According to ωB97M-V//r2SCAN+rVV10, tetrakis(dimethylamido)hafnium adsorbed on a full inhibitor layer of (dimethylamino)trimethylsilane (bound by SiMe3(NMe2) → SiC3H9* + C2H6N*; 0.8 per nm²) on bare amorphous HfO2 (1.19 nm² cell) (remark: not checked against measurements; one patch of a glass that a learned potential made) has a molecular adsorption energy (negative if bound) of -2.38 eV.